Calculated properties

| crystal | symmetry | functional | mean Bader charge (Ta) [e] | mean Bader charge (S) [e] |
|---|---|---|---|---|
| Ta3S5 | P1, no. 1 | r2SCAN | 1.71 | -1.03 |